orthorhombic SrGaO₄B (Ccc2) | HSE06 | lattice thermal conductivity in its best direction at 300 K by the Boltzmann equation in HSE06: 2.28 W/(m K)
tetragonal MnV₂B₂ (P4/mbm) | r2SCAN | formation energy: -0.7 eV/atom